Calculated properties

| formula | symmetry | system | theory | remark | result | experimental value |
|---|---|---|---|---|---|---|
| hafnium titanium molybdenum nitride (Hf3Ti2MoN6) | Pm | - | PET-OMAD-S (machine-learned potential) | - | bulk elastic modulus 264 GPa | - |
| MoAs | P63/mmc | - | r²SCAN | - | N(E) within ~0.4 eV of EF 0.462 states/eV per atom | - |
| iridium palladium nickel silicide (Ir2PdNi3Si3) | Amm2 | - | r²SCAN | - | ΔEf -0.56 eV per atom | - |
| ordered In1.5Ga0.5S3 | R3 | neutral S vacancy (V_S) (site 1 of 2), 30-atom cell | HSE06 | - | calculated maximum gap around the Fermi energy 1.549 eV; calculated gap between the highest occupied and lowest unoccupied levels 1.549 eV | - |
| In2BAs3 | Imm2 | (100) slab, 3.9 Å film | PBEsol | - | avg. NN distance rNN 2.206 Å; slab thickness between the outermost nuclei 2.393 Å; shortest nearest-neighbor distance 1.996 Å | - |
| ordered Sn0.5Ge0.5Se0.75Te0.25 | Pm | isolated sheet, 2 layers | rev-vdW-DF2 | - | hole effective mass mh* harmonically averaged over directions 0.172 m₀ | - |
| Si4H | - | isolated sheet | PBE | - | CBM depth below vacuum 3.78 eV | - |
| tetragonal tungsten disilicide | - | (001) slab, 7.8 Å film | PBEsol | - | avg. NN distance rNN 2.548 Å; slab thickness between the outermost nuclei 6.360 Å; shortest nearest-neighbor distance 2.546 Å | - |
| Al4Sb3P | P-43m | - | LDA | - | calculated maximum gap around the Fermi energy 0.752 eV; calculated gap between the highest occupied and lowest unoccupied levels 0.752 eV | - |
| ordered Ta0.5Nb0.5N | P-6m2 | - | LDA | - | average volume per atom 10.5 Å3/atom | - |
| diphosphorus trisulfide (P2S3) | P-1 | isolated sheet, 1 layer | PBE+D3(BJ) | - | ΔEf -0.13 eV per atom | - |
| ordered CdSe0.4Te0.6 | Cm | neutral Cd-on-Te antisite defect (Cd_Te) (site 3 of 3), 30-atom cell, from the pure elements | PET-MAD-S 1.6 (machine-learned potential) | - | defect formation energy 3.09 eV | - |
| strontium tin titanium oxide (Sr2SnTiO6) | P4/mmm | - | HSEsol | - | calculated electronic band gap 4.49 eV | - |
| GaBO2S | Ima2 | (010) slab, 13.5 Å film | HSE06@PBE | - | calculated smallest direct gap 2.252 eV | - |
| Mg3S2Se | P3m1 | As substituting for S (site 2 of 2), 1 in 8 | LAK | doubtful | cell spin magnetic moment 1 μB | - |
| Al | Fm-3m | (110) surface, 9.9 Å film | PBE+D3(BJ) | - | surface energy σ 1.43 J m-2 | Al (fcc, Fm-3m): mean surface energy = 1.1 J/m² |
| CoFe intermetallic | Cmmm | (010) slab, 10.0 Å film | PBE | - | N(E) within ~0.2 eV of EF 0.981 states/eV per atom; spin polarization P close to the Fermi level -66.45 %; maximum site-projected spin moment 2.709 μB | - |
| BiSb3SeTe5 | Cm | Sb-site Ge (Ge_Sb) (site 3 of 3), 1 in 9 | rev-vdW-DF2 | - | calculated gap between the highest occupied and lowest unoccupied levels 0.000 eV | - |
| titanium tantalum niobium oxide (TiTaNbO6) | C2/m | neutral Ta-on-Ti antisite defect (Ta_Ti), 36-atom cell, from the pure elements | PBEsol | - | defect formation energy 1.18 eV | - |
| ZrSn2S6 | C2/m | sheet, 2 layers | r2SCAN+D3(BJ) | - | cleaving energy 0.31 J m-2 | - |
| Nb5Te4 | I4/m | (001) surface, 5.4 Å film | PBEsol | - | surface energy σ 1.23 J m-2 | - |
| ordered Ta0.5Nb0.5As0.5P0.5 | Imm2 | As-site Si (Si_As), 1 in 9 | PBEsol | - | N(E) within ~0.4 eV of EF 0.247 states/eV per atom | - |
| KScBr4 | Cmmm | (010) surface, 15.9 Å film | HSE06 | - | E_vac − E_VBM 7.50 eV | - |
| villiaumite (sodium fluoride) | - | (001) slab, 4.5 Å film | HSE06@PBE | - | calculated electronic band gap 7.69 eV | bulk NaF (NaCl structure, Fm-3m): band gap = 11.6 eV |